Simulation summary

r2SCAN+rVV10 gives an I atom (bonded to 3 W of the surface) of reacted EtI (split into C2H5 (on W) and I (on W)) on clean W(110) surface (adsorbed at a surface density of 0.88 × 10¹⁴ per cm²) (remark: other products may be lower) a smallest r(I–W) to a substrate atom of 2.81 angstrom, an I-W bond length to surface (max) of 2.88 angstrom and a z − z(top heavy atom of the adsorbate-free surface) of 2.3 angstrom.

harmonic transition-state theory on r2SCAN+rVV10//rev-vdW-DF2 gives COH(a) → CO(a) + H(a) on the Mo(321) facet (remark: the same calculation in rev-vdW-DF2 missed its lab check on barriers) a log10 k_fwd (s⁻¹) at 200 °C of 8.9, a log10 k_fwd (s⁻¹) at 300 °C of 9.6, a log10 k_fwd (s⁻¹) at 400 °C of 10.1 and a log10 of the reverse rate coefficient in s⁻¹ per surface site at 300 °C, for unit coverages of the reacting species of -3.0.